Simulation summary

Compound; Space group; System; Method; Remark; Mean electron mass [m_e]; experiment
GeSiN2O; Cm; -1.5% biaxial strain in the (100) plane; LDA; -; 0.42; -
tetragonal Pb2HfTiO6; P4/mmm, No. 123; -; GGA-PBE; doubtful; 0.75; -
rhombohedral PbAl2ZrO6; R32, No. 155; on the lattice of BaAl2ZrO6; r²SCAN; -; 1.38; -
Al4P3As; Amm2; -1.2% uniaxial strain along [010]; rSCAN; -; 0.31; -
monoclinic HfZrO4; P2_1/c, No. 14; +3.38% shear strain between [001] and [010]; LDA; doubtful; 0.73; -
CuAlI4; -; free-standing 2D crystal; GGA-PBE; -; 0.63; -
bixbyite In2O3; -; -1% biaxial strain in the (001) plane; GGA-PBEsol; -; 0.17; unstrained In2O3 (Ia-3): electron mass 0.3 m_e (crystalline)
monoclinic ScTaO4; P2_1, No. 4; -; GGA-PBEsol; -; 1.97; -